Computed values

one additional C atom incorporated in an amorphous Al60Ti40 matrix, in one cell, at the most stable site, with nearby atoms Ti 2.00, Ti 2.03, Al 2.14, Ti 2.15, Ti 2.18, Ti 2.25 Å away by r2SCAN meta-GGA (remark: a learned potential made the glass) -> frequency of the lowest of three localized C vibrations with the host held fixed 435 cm⁻¹, intermediate of the three vibrational eigenfrequencies of the C atom in a static host 486 cm⁻¹, highest of the three normal-mode frequencies of carbon in a rigid host 680 cm⁻¹